Simulation summary

| Crystal | Space group | Case | Theory | Result |
|---|---|---|---|---|
| Ni3AgInBi | P-6m2 | - | OFR2 | DOS near E_F (about ±0.2 eV) 0.576 states/eV per atom |
| KNaBeGeCl6 | R3 | -1% biaxial strain in the (0001) plane | r2SCAN+D3(BJ) | calculated energy band gap 4.70 eV |
| MgZnS2 | Pm | - | PET-OMAD-S (machine-learned potential) | total-energy difference E − E(ordered Cm) 3.066 meV per atom |
| MnAu6Cd | C2/m | - | MS1 | calculated energy band gap 0.00 eV |